Simulation summary

Within transition-state theory on ωB97M-V//r2SCAN+rVV10, the reaction Mo(PhEt)(PhEt·H)* + H2 → MoH(PhEt)* + PhEt·H2 on methylated amorphous SiO2 (a model of SiOCH), with 2.8 Si-CH3 and 1.4 OH per nm², carrying the product of O-H* + Mo(PhEt)2 → O-Mo(PhEt)(PhEt·H)* (in-plane cell area 1.45 nm², pressure of the gas 10 Pa) (remark: not checked against measurements; a lower path may exist; one patch of a glass that a learned potential made; the precursor's own reaction is doubtful; the slab may have a lower form) is found to have an activation energy of the reaction from the adsorbed state, from the local Arrhenius slope at 250 °C of 1.19 eV, a common logarithm of the forward reaction rate coefficient (per second, from the adsorbed state) at 250 °C of -1.2, a common logarithm of the rate coefficient for the reverse process (per second) at 250 °C of 9.8 and a base-10 logarithm of the reactive sticking coefficient, 250 °C of -14.0.
The reaction C3H9Si* → CH3* + C2H6Si* at a full inhibitor layer of (dimethylamino)trimethylsilane (bound by SiMe3(NMe2) → SiC3H9* + C2H6N*; 1.3 per nm²) on pristine C54-TiSi2(001) (1.57 nm² supercell) was studied in transition-state theory on optB88-vdW//r2SCAN+rVV10 (remark: r2SCAN+rVV10 missed its lab check on layers' densities and losses; the slab has a lower form; with estimated vibrations), where its Arrhenius Ea of the forward reaction at 250 °C equals 1.04 eV, its log10 of the forward reaction rate constant in s⁻¹, T = 250 °C equals 3.6 and its log10(r_fwd / s⁻¹) per site at 250 °C, reverse reaction neglected equals 3.6.
Within rev-vdW-DF2//r2SCAN+rVV10, the reaction O-H* + ZrCp(NMe2)3 → O-Zr(C5H5)(NMe2)2* + HNMe2 (ZrCp(NMe2)3 = (cyclopentadienyl)tris(dimethylamido)zirconium) at a full inhibitor layer of butanethiol (bound by BuSH + OH* → C4H9S* + H2O; 3.3 per nm²), less one molecule per cell, on amorphous HfO2 with 6.7×10¹⁴ OH/cm² (1.19 nm² supercell) (remark: not checked against measurements; one patch of a glass that a learned potential made) is found to have an adsorbed-product state energy with respect to the isolated reactants of -1.18 eV.
Within transition-state theory on optB88-vdW//r2SCAN+rVV10, RuO4 adsorbed on a full inhibitor layer of 1-hexyne (bound by BuCCH → C6H9* + ½ H2; 6.3 per nm²), less one molecule per cell, on bare Ru(0001) (1.57 nm² cell) (remark: not checked against measurements; it binds more strongly between the inhibitors; the adsorbed precursor is ionized, so this holds only at about one per cell; with estimated vibrations) is found to have an Arrhenius desorption activation energy of the intact molecule at 250 °C of 0.76 eV, a log10 of the first-order rate constant for molecular desorption in s⁻¹ at 150 °C of 6.3, a log10 of the first-order rate constant for molecular desorption in s⁻¹ at 250 °C of 8.1 and a log10 of the first-order rate constant for molecular desorption in s⁻¹ at 350 °C of 9.2.
Within r2SCAN+rVV10, the reaction O-H* + Hf(NMe2)4 → O-Hf(NMe2)3* + HNMe2 (Hf(NMe2)4 = tetrakis(dimethylamido)hafnium) at a full inhibitor layer of butylphosphonic acid (bound by BuPO3H2 + OH* → PC4H10O3* + H2O; 3.4 per nm²), less one molecule per cell, on native oxide of molybdenum, modeled as amorphous MoO3 with 4.1 OH per nm² (1.46 nm² supercell) (remark: not checked against measurements; a structure isn't fully relaxed; one patch of a glass that a learned potential made; the reference layer relaxed to a lower form) is found to have an overall reaction energy, separated reactants to separated products of -2.04 eV.
Within r2SCAN+rVV10, tetrakis(dimethylamido)hafnium adsorbed on a full inhibitor layer of octylphosphonic acid (bound by OctPO3H2 → PC8H18O3* + ½ H2; 5.4 per nm²), less one molecule per cell, on clean (110) facet of W (1.48 nm² supercell) (remark: the reference layer relaxed to a lower form) is found to have a closest approach of the molecule's Hf to any inhibitor H atom of 3.32 Å, a vertical position of the precursor's Hf atom relative to the topmost non-hydrogen atom of the unperturbed layer, positive above of 3.2 Å and a Bader charge of the adsorbate of 0.02 e.
Within r2SCAN+rVV10, the reaction [C4H9S]* + GaCl3 → Cl* + [C4H9S]GaCl2 at a full inhibitor layer of butanethiol (bound by BuSH → C4H9S* + ½ H2; 5.6 per nm²) on bare TiN(100) (1.78 nm² cell) (remark: not checked against measurements; in the adsorbed product the ligand only bridges to the surface; other bonds change too; the reference layer relaxed to a lower form) is found to have an adsorbed-product state energy with respect to the isolated reactants of -0.49 eV.
The reaction Mo(CO)6 → Mo(CO)5* + CO* (and then CO leaves to the gas) on half-monolayer Cl adsorbed in the fourfold hollows of Cu(100) (c(2×2) overlayer) (in-plane cell area 1.01 nm², pressure of the gas 10 Pa) was studied in transition-state theory on optB88-vdW//r2SCAN+rVV10 (remark: not checked against measurements), where its 250 °C desorption rate constant of the gaseous product, as log10(k/s⁻¹) equals 12.6.
The reaction Mo(NMe2)3* + H2 → MoH(NMe2)2* + HNMe2 (with further changes of bonds) on hydroxylated monoclinic ZrO2(-111), with 4.5 bridging OH per nm², carrying the product of O-H* + Mo(NMe2)4 → O-Mo(NMe2)3* + HNMe2 (1.33 nm² supercell) was studied in r2SCAN+rVV10 (remark: the precursor's own reaction is doubtful), where its zero-point energy correction to the transition-state energy relative to the separated reactants equals 0.16 eV.
Within transition-state theory on optB88-vdW//r2SCAN+rVV10, the reaction MoO2Cl2 → MoO2Cl* + Cl* at a full inhibitor layer of butyltrihydroxysilane (bound by Si(nBu)(OH)3 → SiC4H11O3* + ½ H2; 5.2 per nm²) on clean (110) facet of Mo (in-plane cell area 1.54 nm², pressure of the gas 10 Pa) (remark: not checked against measurements; from a constrained structure, not a true saddle; includes a rearrangement of the surface; the adsorbed precursor is ionized, so this holds only at about one per cell; the inhibitors move aside, over an unknown barrier; the product can fall back, so it assumes a further step that takes 1 s; the reference layer relaxed to a lower form; the top may be a constrained point on the way into the layer; with estimated vibrations) is found to have a log10 of the net turnover frequency in s⁻¹ at 250 °C, neglecting competing reactions of -21.2, a log10 of the net turnover frequency in s⁻¹ at 400 °C, neglecting competing reactions of -19.6 and a log10 of the net turnover frequency in s⁻¹ at 550 °C, neglecting competing reactions of -18.6.
The reaction Hf(NMe2)4 → C8H23HfN4* + H* (by C-H scission; Hf(NMe2)4 = tetrakis(dimethylamido)hafnium) at a full inhibitor layer of butanal (bound by butanal → C4H7O* + ½ H2; 5.4 per nm²) on bare Pt(111) (1.67 nm² cell) was studied in r2SCAN+rVV10 (remark: an unconfirmed saddle; the inhibitors move aside, over an unknown barrier; the reference layer relaxed to a lower form), where its reacting C-H distance at the transition state equals 1.79 Å, its reacting H-Pt distance at the transition state equals 3.32 Å and its reacting C-Pt distance at the transition state equals 3.33 Å.
Within rev-vdW-DF2//r2SCAN+rVV10, the reaction Hf(NMe2)4 → C8H23HfN4* + H* (by C-H scission; Hf(NMe2)4 = tetrakis(dimethylamido)hafnium) at a full inhibitor layer of butanethiol (bound by BuSH → C4H9S* + ½ H2; 7.0 per nm²), less one molecule per cell, on bare Rh(111) (0.99 nm² cell) (remark: not checked against measurements; a surface atom is drawn up, over an unknown barrier; from a constrained structure, not a true saddle; its electronic state is in doubt; r2SCAN+rVV10's magnetism here may be an artefact; the reference layer relaxed to a lower form) is found to have a ΔETS (vs. separated reactants) of 3.85 eV, a barrier height measured from the adsorbed state of 4.43 eV and a change in transition-state energy due to the inhibitor (inhibited − uninhibited, most favorable site on each) of 6.70 eV.